DFT results

## SrCaZn2Si2 (11-20) (#164), t_film = 4.2 Å
HISS results
ionization energy: 3.06 eV